r2SCAN+rVV10 run on bilayer of BiTeI (Te-Bi-I from the bottom) on BiTeI (I-Bi-Te from the bottom) in AcB BcA stacking, anion positions in capital letters, lowest atomic plane first (remark: not checked against measurements) finished: energy relative to AcB CaB stacking = 112.84 meV per unit cell, interlayer spacing between the facing atomic planes = 4.116 Å